crystal  space group  case  functional  remark  result
aluminum nitride  -  Al-site Ca next to Al-site Si (Ca<sub>Al</sub>–Si<sub>Al</sub>), charge +1, spin 1/2, about C1 symmetry, nucleus: N with 4 Al at 1.86 to 1.91 Å, 2.79 Å from the atom with the most spin  DD-PBE0 on HSE06 geometries  -  isotropic ¹⁴N hfcc 3.66 MHz; nitrogen-14 anisotropic hyperfine parameter (A∥ − a)/2 3.52 MHz; quadrupolar coupling constant C<sub>Q</sub> for nitrogen-14 -0.10 MHz; net spin within the atom's Voronoi cell 0.061 electrons
BN  F-43m  C on N's site next to a vacancy of B, charge -1, spin 1/2, about Cs symmetry, nucleus: N with 3 B at 1.48 to 1.50 Å, 2.76 Å from the atom with the most spin  r2SCAN on HSE06 geometries  in a test radical the isotropic part was over 25% off the all-electron value  isotropic ¹⁴N hfcc -12.2 MHz; nitrogen-14 anisotropic hyperfine parameter (A∥ − a)/2 -3.20 MHz